DFT results

crystal	space group	case	functional	result	experiment
CrO3	Ama2	F substituting for O (site 3 of 3), 1 in 24	r²SCAN+rVV10	cell length a 5.680 Å; cell length b 8.257 Å; lattice parameter c 4.687 Å; average distance from the dopant site to its 2 nearest neighbors 1.868 Å; ΔV/V (per-atom volumes) 0.056 %	-
Li2TaNbO6	R3, #146	substitutional arsenic impurity at the oxygen site (As_O) (site 1 of 2), site fraction 1/24	DFT-PBE	cell length a 5.364 Å; lattice parameter c 15.57 Å; average distance from the dopant site to its 4 nearest neighbors 2.649 Å; ΔV/V (per-atom volumes) 7.801 %	-
BiSbSeTe2	R3m, #160	-	PBE+D3(BJ)	cell length a 4.241 Å; lattice parameter c 29.28 Å; mass density 7.264 g/cm³; average nearest-neighbor distance ⟨dNN⟩ 2.977 Å; mean interlayer spacing ⟨d⟩ 9.759 Å	-
Au4In7Sb	Amm2, #38	-	DFT-PBEsol	cell length a 4.648 Å; cell length b 9.326 Å; lattice parameter c 13.09 Å	-
ZnIn2Se4	I-4, #82	substitutional lead impurity at the indium site (Pb_In) (site 2 of 2), (001)-oriented, in-plane biaxial strain of -1%, 1 of 10 sites doped	DFT-PBEsol	cell length a 5.619 Å; lattice parameter c 11.73 Å; average distance from the dopant site to its 4 nearest neighbors 2.794 Å; ΔV/V (per-atom volumes) 0.968 %	-
Ge6Si17P	Cm, #8	-	DFT-PBE	cell length a 13.57 Å; cell length b 7.840 Å; lattice parameter c 11.69 Å	-
GaP	-	-	DFT (LDA)	cell length a 5.395 Å	a = 5.451 Å (zincblende, 300 K)
Ga4PbSi	R3m, #160	substitutional magnesium impurity at the lead site (Mg_Pb), site fraction 1/4	DFT-PBEsol	cell length a 3.855 Å; lattice parameter c 28.64 Å; average distance from the dopant site to its 7 nearest neighbors 2.892 Å; ΔV/V (per-atom volumes) -1.367 %	-
TaNbO5	Pmc21, #26	-	DFT-PBE	cell length a 3.594 Å; cell length b 5.742 Å; lattice parameter c 12.06 Å; mass density 4.721 g/cm³; average nearest-neighbor distance ⟨dNN⟩ 1.858 Å; avg. distance from Ta to its 5 NNs 1.942 Å	-
V2Mn	P-3m1, #164	-	DFT-PBE	cell length a 4.062 Å; lattice parameter c 2.604 Å; mass density 7.000 g/cm³; average nearest-neighbor distance ⟨dNN⟩ 2.492 Å; shortest interatomic distance 2.492 Å	-
TiZrN2	P4/mmm, #123	-	DFT-r2SCAN	cell length a 3.139 Å; lattice parameter c 4.433 Å	-
YSc2N3	C2/m	C substituting for N (site 2 of 2), 1 in 15	DFT-PBEsol	cell length a 5.679 Å; cell length b 9.794 Å; lattice parameter c 3.258 Å; average distance from the dopant site to its 6 nearest neighbors 2.334 Å; ΔV/V (per-atom volumes) 0.720 %	-
In2CTe	R3m, #160	biaxially strained by -1% in the ordered crystal's own (0001) plane	DFT-PBE	cell length a 3.973 Å; lattice parameter c 22.11 Å	-
Cd3Se2Te	Cmc21, #36	-	DFT-r2SCAN	cell length a 13.31 Å; cell length b 7.675 Å; lattice parameter c 7.249 Å	-
Cu2NF	P-4m2, #115	substitutional carbon impurity at the nitrogen site (C_N), 12.5% C substitution	DFT-PBE	cell length a 2.925 Å; lattice parameter c 5.633 Å; average distance from the dopant site to its 4 nearest neighbors 1.895 Å; ΔV/V (per-atom volumes) -0.294 %	-
V6FeNi	Pm-3, #200	-	DFT-PBE	cell length a 4.658 Å	-